r²SCAN gives Ir-193 Moessbauer spectrometry of Mo2CoIr5 (Amm2) an average isomer shift relative to Ir metal of 0.72 mm/s.

r²SCAN+U+rVV10 gives CsFeH3CP2O10 (P21/c) a conduction-band density-of-states effective mass of 32 m₀, a N_c at 300 K of 4.6e+21 cm^-3, an energy of the next same-spin conduction band above the lowest conduction band of 0.00 eV, a hole effective mass m_h* of 6.1 m₀, a hole DOS mass m_dh of 11 m₀ and a N_V (300 K) of 8.9e+20 cm^-3.

r²SCAN shifted to the HSE06 gap gives Nd2O2(O2) (C2/m) (remark: 4f levels left out) a threshold energy for direct absorption of 1 per micrometer of 5.51 eV, a calculated offset of the absorption onset above the band gap of 0.25 eV, a threshold energy for direct absorption of 10 per micrometer of 5.79 eV, an absorption coefficient at 589 nm from direct transitions of 0.00 per μm and a photovoltaic efficiency limit of a 0.5 μm film from direct optical transitions of 0.0 %.

r²SCAN predicts that HfPtAu (P4/nmm) has an ε_1 at 633 nm of 13 and a dielectric loss factor ε″ at 633 nm wavelength of 9.7.

r²SCAN predicts that K3AcSb2O6 (P-3m1) has a Sb–O nearest-neighbor distance of 1.94 Å, an Ac–O nearest-neighbor distance of 2.46 Å and a K–O nearest-neighbor distance of 2.90 Å.

r²SCAN+rVV10 predicts that C3H10Cl2N2 (P21/c) has a m_e* of 3.90 m₀.

r²SCAN predicts that CeEuCo4Si4 (P4/mmm) has a volume of 15.3 Å^3/atom.

r²SCAN+U+rVV10 gives Tl2Fe(SeO3)2 (C2/m) a m_e* of 0.71 m₀.

r²SCAN+rVV10 gives Ho6MnTe2 (P-62m) (remark: 4f moments left out) a volume dependence of the magnetic moment, ∂ln m/∂ln V of 0.50 and a bulk modulus under hydrostatic loading of 60.6 GPa.

r²SCAN gives Zr3Fe5Co3Al (R3m) a mean Bader charge on zirconium atoms of 1.39 e, a mean Bader charge on iron atoms of -0.54 e, a mean Bader charge on cobalt atoms of -0.72 e and a mean Bader charge on aluminum atoms of 0.67 e.

r²SCAN+U+rVV10 predicts that Mn2IBr2F (P3m1) has an avg. Bader vol. (Mn) of 12.2 Å3, an avg. Bader vol. (I) of 38.5 Å3, an avg. Bader vol. (Br) of 32.3 Å3 and an avg. Bader vol. (F) of 15.2 Å3.

r²SCAN predicts that Sr3Au2In9 (Immm) has an enthalpy of formation of -0.49 eV/atom.

r²SCAN predicts that Au3InGaSb (P21/m) has an Au–Ga nearest-neighbor distance of 2.62 Å, an Au–Sb nearest-neighbor distance of 2.79 Å and an Au–In nearest-neighbor distance of 2.81 Å.

r²SCAN predicts that La2BeGa2O7 (P-421m) has an energy above the ground-state hull of 46 meV/atom, an E_coh per atom of 6.02 eV/atom and a ρ of 5.62 g/cm3.

r²SCAN+U gives KCe2Cl4F3 (Cmmm) a Ce–F nearest-neighbor distance of 2.28 Å, a Ce–Cl nearest-neighbor distance of 2.86 Å and a K–Cl nearest-neighbor distance of 3.30 Å.

r²SCAN predicts that SrRh2GeSi (P4/nmm) has a Fermi-level DOS projected onto Sr 4d orbitals (per eV per Sr atom) of 0.40, a Fermi-level DOS projected onto Rh 4d orbitals (per eV per Rh atom) of 0.39, a Fermi-level DOS projected onto Ge 4s orbitals (per eV per Ge atom) of 0.043, a Fermi-level DOS projected onto Ge 4p orbitals (per eV per Ge atom) of 0.50 and a Fermi-level DOS projected onto Si 3p orbitals (per eV per Si atom) of 0.31.

r²SCAN+rVV10 gives Fr5TlBr6 (C2/m) a volume of 47.2 Å^3/atom.

r²SCAN predicts that EuSi2 (europium disilicide) (I41/amd) has a largest local spin moment inside an integration sphere of 6.73 μB.

r²SCAN gives ZrNiZn2 (Pmmn) a reflectance at 450 nm of 46 %, a reflectance at 550 nm of 53 %, a reflectance at 633 nm of 53 % and a reflectance at 650 nm of 54 %.

r²SCAN+rVV10 shifted to the HSE06 gap gives C8H20N6O4S2 (P-1) an index of refraction at 589 nm along a principal axis tilted 49° from a of 1.62, an index of refraction at 589 nm along a principal axis tilted 41° from a of 1.68 and a refractive index for 589 nm light polarised at an angle of 32° to the b-axis of 1.91.

r²SCAN gives Ni8GaB2 (C2/m) a bulk modulus K of 222 GPa.

r²SCAN gives Ti3NiPt2 (Cmmm) a density of states at the Fermi level of 0.67 per eV per atom.

r²SCAN+rVV10 predicts that Cs2SiP2 (Ibam) has a conduction-band density-of-states effective mass of 2.2 m₀, a N_c at 300 K of 8.3e+19 cm^-3, an energy separation between the two lowest conduction bands of 0.01 eV, a hole effective mass m_h* of 0.87 m₀, a hole DOS mass m_dh of 1.0 m₀ and a N_V (300 K) of 2.5e+19 cm^-3.

r²SCAN gives Sc4PdPt5 (C2/m) an avg. Bader vol. (Sc) of 10.3 Å3, an avg. Bader vol. (Pd) of 17.8 Å3 and an avg. Bader vol. (Pt) of 23.5 Å3.